Simulation summary

Within r²SCAN, ScRh2Pb (space group Fm-3m) is found to have a ρ_calc of 11.07 g/cm³, a signed distance to the hull of all other phases (positive above) of 32 meV per atom, an E_coh per atom of 5.08 eV/atom and a total density of states (TDOS) at E_F of 0.47 per eV per atom.